We ran HSE06, as a correction to r2SCAN+rVV10 on the (101) surface of Cu2GaAlS4 (I-4) and found that its ionization energy (HSE06) is 6.14 eV and its HSE06 electron affinity of the most stable surface is 3.34 eV.